DFT results

At the GGA-PBEsol level, HfNbSnC (P-3m1) shows a density of electronic states g(E) within roughly 0.2 eV on either side of the Fermi level of 0.359 states/eV per atom, a Voigt–Reuss–Hill shear modulus of 97.68 GPa, an E_VRH of 244.2 GPa, a second-order elastic constant C11 of 275.5 GPa, a second-order elastic constant C12 of 91.81 GPa and a second-order elastic constant C13 of 112.7 GPa.

At the GGA-PBEsol level, L12 TiPt3 (Pm-3m) (+2% uniaxial strain along [111]) shows a density of electronic states g(E) within roughly 0.2 eV on either side of the Fermi level of 0.437 states/eV per atom, a Fermi-surface average of v_F of 2.511 10⁵ m/s, an energy difference ΔE with respect to the unstrained lattice of 6.952 meV/atom and a stress along the uniaxial loading direction (positive for tension) of 7.393 GPa.

At the r²SCAN level, TiGe (P213) (on the lattice of CrGe) shows a density of electronic states g(E) within roughly 0.2 eV on either side of the Fermi level of 0.749 states/eV per atom.

According to r2SCAN+SOC, Zn5AgSi (P4/mmm) has a density of electronic states g(E) within roughly 0.2 eV on either side of the Fermi level of 0.220 states/eV per atom.

At the GGA-PBEsol level, LaIr2B2N (I4/mmm) (+1.6% uniaxial strain along [001]) shows a density of electronic states g(E) within roughly 0.2 eV on either side of the Fermi level of 0.204 states/eV per atom, an energy difference ΔE with respect to the unstrained lattice of 2.558 meV/atom and a stress along the uniaxial loading direction (positive for tension) of 4.044 GPa.

According to GGA-PBEsol, Ti2N2S (P-3m1) has a density of electronic states g(E) within roughly 0.2 eV on either side of the Fermi level of 0.059 states/eV per atom, a Voigt–Reuss–Hill shear modulus of 85.61 GPa, an E_VRH of 222.0 GPa, a second-order elastic constant C11 of 295.3 GPa, a second-order elastic constant C12 of 154.8 GPa and a second-order elastic constant C13 of 112.6 GPa.

At the LDA+SOC level, ZrSnSe3Te (P3m1) shows a density of electronic states g(E) within roughly 0.2 eV on either side of the Fermi level of 0.221 states/eV per atom.

At the WC level, Hf2CSb (R-3m) shows a density of electronic states g(E) within roughly 0.2 eV on either side of the Fermi level of 0.514 states/eV per atom and a Fermi-surface average of v_F of 5.288 10⁵ m/s.